rev-vdW-DF2 predicts that the reaction Mo((CH3)3CN)2(N(CH3)2)2(g) + 8/3 O3(g) → Mo(s) + 2 CH3C(CH2)CH3(g) + 4 CO2(g) + 7 H2(g) + 2 N2(g) (remark: this method missed its lab check, putting depositions too far uphill) has a ΔEel for the reaction of -15.53 eV, a ΔG_rxn (200 °C, each gas at 1 bar) of -24.21 eV, a ΔG_rxn (300 °C, each gas at 1 bar) of -25.70 eV and a ΔG_rxn (400 °C, each gas at 1 bar) of -27.20 eV.

r2SCAN+rVV10//rev-vdW-DF2 predicts that conversion of one RuO₄(g) with 4 CH₃CH₂OH(g) to Ru(s), releasing 4 CH₃CHO(g) and 4 H₂O(g) (remark: this method missed its lab check, putting depositions too far uphill) has a ΔEel for the reaction of -3.07 eV, a ΔG_rxn (200 °C, each gas at 1 bar) of -5.75 eV, a ΔG_rxn (300 °C, each gas at 1 bar) of -6.23 eV and a ΔG_rxn (400 °C, each gas at 1 bar) of -6.72 eV.

optB88-vdW//rev-vdW-DF2 gives the reaction Rh(EtCp)(cod)(g) + 67/2 N2O(g) → Rh(s) + 15 CO2(g) + 7 H2(g) + 67/2 N2(g) + 7/2 H2O(g) (cod: 1,5-cyclooctadiene) (remark: this method missed its lab check, putting depositions too far uphill) a ΔEel for the reaction of -78.94 eV, a ΔG_rxn (200 °C, each gas at 1 bar) of -98.68 eV, a ΔG_rxn (300 °C, each gas at 1 bar) of -102.21 eV and a ΔG_rxn (400 °C, each gas at 1 bar) of -105.82 eV.